tetragonal W₃TaHf₄Si₄ (space group No. 121) (biaxially strained by -0.75% in the (001) plane) was studied in PBEsol, where its computed band-gap energy equals 0.00 eV.
Within HSE06+D3(BJ), triclinic H₃BOF₄ (space group No. 2) (under 1.5 GPa pressure) is found to have a computed band-gap energy of 10.41 eV.
Within HSE12, trigonal CdPb₂S₂Se (space group No. 156) is found to have a computed band-gap energy of 1.35 eV.
Within HSE06, orthorhombic Al₂Ni (space group No. 58) (same cell size and shape as NiSi₂) is found to have a computed band-gap energy of 0.00 eV.
Within rVV10, orthorhombic MgLi₂Br₄ (space group No. 65) (+1.5% shear, axes [100] and [001]) is found to have a computed band-gap energy of 4.22 eV.
Within mBJ, triclinic AlInLi₂SeS₃ (space group No. 1) (biaxially strained by +1.6% in the (001) plane) is found to have a computed band-gap energy of 3.78 eV.
TiHfCAs (space group P63mc) (on the lattice of TiNbCAs) was studied in HSE12+SOC, where its computed band-gap energy equals 0.00 eV.
Within HISS, CsScS2 (space group P63/mmc) (-4.5% uniaxial strain along [1-100]) is found to have a computed band-gap energy of 2.77 eV.